Simulation summary

Cs3NaMn2Cl9 (P-3m1)
functional: r²SCAN+U+rVV10
states at the Fermi level per eV per atom of its element (Mn 3d): 0.38
states at the Fermi level per eV per atom of its element (Cl 3p): 0.17

Rh2HfGe (Cmcm)
functional: DFT-r2SCAN
states at the Fermi level per eV per atom of its element (Rh 4d): 0.52
states at the Fermi level per eV per atom of its element (Hf 5d): 0.41
states at the Fermi level per eV per atom of its element (Ge 4s): 0.053
states at the Fermi level per eV per atom of its element (Ge 4p): 0.24

orthorhombic Mg14AlSn (#38)
functional: DFT-r2SCAN
states at the Fermi level per eV per atom of its element (Al 3p): 0.38
states at the Fermi level per eV per atom of its element (Sn 5s): 0.045
states at the Fermi level per eV per atom of its element (Sn 5p): 0.52

cubic MgVRh2 (#225)
functional: DFT-r2SCAN
states at the Fermi level per eV per atom of its element (V 3d): 1.47
states at the Fermi level per eV per atom of its element (Rh 4d): 0.54

monoclinic La6SnSb2Te3 (#12)
functional: r²SCAN+rVV10
states at the Fermi level per eV per atom of its element (Te 5s): 0.002
states at the Fermi level per eV per atom of its element (Te 5p): 0.058

monoclinic Ag7Au5 (#12)
functional: DFT-r2SCAN
states at the Fermi level per eV per atom of its element (Ag 4d): 0.042
states at the Fermi level per eV per atom of its element (Au 5d): 0.069

La3Ni4Zn2 (C2/m)
functional: DFT-r2SCAN
states at the Fermi level per eV per atom of its element (La 5d): 0.76
states at the Fermi level per eV per atom of its element (La 4f): 0.074
states at the Fermi level per eV per atom of its element (Ni 3d): 0.39
states at the Fermi level per eV per atom of its element (Zn 3d): 0.014

cubic NbNi4Ag (#216)
functional: DFT-r2SCAN
states at the Fermi level per eV per atom of its element (Nb 4d): 0.43
states at the Fermi level per eV per atom of its element (Ni 3d): 0.59
states at the Fermi level per eV per atom of its element (Ag 4d): 0.032

Nb4C3As (P63/mmc)
functional: DFT-r2SCAN
states at the Fermi level per eV per atom of its element (Nb 4d): 0.38
states at the Fermi level per eV per atom of its element (C 2p): 0.061
states at the Fermi level per eV per atom of its element (As 4s): 0.004
states at the Fermi level per eV per atom of its element (As 4p): 0.12

cubic ZrFe4Rh (#216)
functional: DFT-r2SCAN
states at the Fermi level per eV per atom of its element (Zr 4d): 0.66
states at the Fermi level per eV per atom of its element (Fe 3d): 0.63
states at the Fermi level per eV per atom of its element (Rh 4d): 0.76

CaCu3Ga2 (P6/mmm)
functional: DFT-r2SCAN
states at the Fermi level per eV per atom of its element (Ca 3d): 0.52
states at the Fermi level per eV per atom of its element (Cu 3d): 0.084
states at the Fermi level per eV per atom of its element (Ga 4s): 0.050
states at the Fermi level per eV per atom of its element (Ga 4p): 0.39

Mo3Zn3N (Fd-3m)
functional: DFT-r2SCAN
states at the Fermi level per eV per atom of its element (Mo 4d): 1.04
states at the Fermi level per eV per atom of its element (Zn 3d): 0.023
states at the Fermi level per eV per atom of its element (N 2p): 0.097

trigonal VAlGe (#153)
functional: DFT-r2SCAN
states at the Fermi level per eV per atom of its element (V 3d): 0.90
states at the Fermi level per eV per atom of its element (Al 3p): 0.12
states at the Fermi level per eV per atom of its element (Ge 4s): 0.015
states at the Fermi level per eV per atom of its element (Ge 4p): 0.12

La3SnAs (Pnma)
functional: r²SCAN+rVV10
states at the Fermi level per eV per atom of its element (La 5d): 0.92
states at the Fermi level per eV per atom of its element (La 4f): 0.062
states at the Fermi level per eV per atom of its element (Sn 5s): 0.006
states at the Fermi level per eV per atom of its element (Sn 5p): 0.11
states at the Fermi level per eV per atom of its element (As 4s): 0.011
states at the Fermi level per eV per atom of its element (As 4p): 0.078

Ni7Pt (Fm-3m)
functional: DFT-r2SCAN
states at the Fermi level per eV per atom of its element (Ni 3d): 1.11
states at the Fermi level per eV per atom of its element (Pt 5d): 0.44

hexagonal Ti4AlC2P (#187)
functional: DFT-r2SCAN
states at the Fermi level per eV per atom of its element (Ti 3d): 0.83
states at the Fermi level per eV per atom of its element (Al 3p): 0.17
states at the Fermi level per eV per atom of its element (C 2p): 0.056
states at the Fermi level per eV per atom of its element (P 3p): 0.28

RhPt3Ga2 (Pmc21)
functional: DFT-r2SCAN
states at the Fermi level per eV per atom of its element (Rh 4d): 0.92
states at the Fermi level per eV per atom of its element (Pt 5d): 0.34
states at the Fermi level per eV per atom of its element (Ga 4s): 0.050
states at the Fermi level per eV per atom of its element (Ga 4p): 0.15

Hf2FeSi2 (P4/mbm)
functional: DFT-r2SCAN
states at the Fermi level per eV per atom of its element (Hf 5d): 0.36
states at the Fermi level per eV per atom of its element (Fe 3d): 0.63
states at the Fermi level per eV per atom of its element (Si 3p): 0.10

cubic Sc2CoPt (#225)
functional: DFT-r2SCAN
states at the Fermi level per eV per atom of its element (Sc 3d): 0.31
states at the Fermi level per eV per atom of its element (Co 3d): 0.097
states at the Fermi level per eV per atom of its element (Pt 5d): 0.073

monoclinic AgBi2PuO8 (#12)
functional: DFT-r2SCAN
states at the Fermi level per eV per atom of its element (Ag 4d): 0.11
states at the Fermi level per eV per atom of its element (Bi 6s): 0.050
states at the Fermi level per eV per atom of its element (Bi 6p): 0.018
states at the Fermi level per eV per atom of its element (Pu 6d): 0.007
states at the Fermi level per eV per atom of its element (Pu 5f): 0.056
states at the Fermi level per eV per atom of its element (O 2p): 0.057

Sr3Rh2Ga (Pnma)
functional: DFT-r2SCAN
states at the Fermi level per eV per atom of its element (Sr 4d): 0.41
states at the Fermi level per eV per atom of its element (Rh 4d): 0.39
states at the Fermi level per eV per atom of its element (Ga 4s): 0.087
states at the Fermi level per eV per atom of its element (Ga 4p): 0.42

Mg2AuGa (Fm-3m)
functional: DFT-r2SCAN
states at the Fermi level per eV per atom of its element (Au 5d): 0.070
states at the Fermi level per eV per atom of its element (Ga 4s): 0.082
states at the Fermi level per eV per atom of its element (Ga 4p): 0.59

monoclinic TiW (#11)
functional: DFT-r2SCAN
states at the Fermi level per eV per atom of its element (Ti 3d): 1.48
states at the Fermi level per eV per atom of its element (W 5d): 0.81

orthorhombic Mg2RhZn (#63)
functional: DFT-r2SCAN
states at the Fermi level per eV per atom of its element (Rh 4d): 0.26
states at the Fermi level per eV per atom of its element (Zn 3d): 0.005